Task: estimate the PET-OMat-S (machine-learned potential) result for Sr$_8$TeSe$_3$H$_8$ (space group C2/m, no. 12).
Answer: bulk modulus 39 GPa

Q: What does GGA-PBEsol give for the (010) face of BeCdSe$_2$ (space group Pmc2$_1$, no. 26) (13.9 Å thin film)?
A: The calculated E$_g$ (direct) is 1.739 eV.

Q: What does r²SCAN give for TiRh$_3$ (space group Pm$\bar{3}$m, no. 221)?
A: The unit-cell parameter a is 3.825 angstrom, the density is 10.58 g/cm^3, the mean NN distance is 2.705 angstrom and the average distance from Rh to its 12 nearest neighbors is 2.705 angstrom.
Measurements on it find a = 3.822 Å (Cu3Au type) and a density of 10.51 g/cm³.

Task: estimate the r2SCAN+rVV10 result for a neutral O monovacancy ($\mathrm{V_{O}}$) (1-fold site) in RbNbAsO$_5$Cl (space group P4/nmm, no. 129) (periodic cell with 36 atoms).
Answer: calculated maximum bandgap in the neighbourhood of the Fermi energy 3.030 eV and calculated energy separation between the highest filled and lowest empty states 0.623 eV